Computed values

Compound	Space group	System	Functional	Remark	Result
Y8PtSe3S4	R-3m	neutral B interstitial, 32-atom cell, from the pure elements	optB88-vdW	doubtful: it includes the strain energy of another functional's geometry	E_f 2.54 eV
Y3LaO6	R3, #146	Sr_La, 1 in 4	GGA-PBEsol	-	substitution energy 3.65 eV